| formula | space group | case | functional | remark | result |
|---|---|---|---|---|---|
| La2YRhO6 | P2_1/c | point defect F(O), site 4e at 0.15 0.04 0.26 | r²SCAN with HSE06 band edges | - | photoluminescence linewidth at room temperature for recombination of a valence-band hole with the defect in charge state 0 0.67 eV |
| BaZnTe2O7 | Ama2 | C on O's site, site 4b at 0.25 0.48 0.97 | r²SCAN with HSE06 band edges | further charges may be stable | ZPL position for hole capture by a center of charge 0 1.97 eV; relaxation energy E_rel (hole capture, initial charge 0) 0.72 eV; average phonon energy ⟨ħω⟩ for hole trapping at a defect of charge 0 44 meV; lower bound on the Huang–Rhys factor S for hole capture in charge state 0 16.6; crossing-point barrier for nonradiative multiphonon hole capture by the center in charge state 0 0.54 eV; Eem (radiative h⁺ capture, initial charge 0) 1.24 eV |